Simulation summary

TaNbMo₂As₄ (tantalum niobium molybdenum arsenide) (space group P1̄), 2 + 2 superlattice by PET-MAD-S 1.6 (machine-learned potential) → bulk modulus B 140 GPa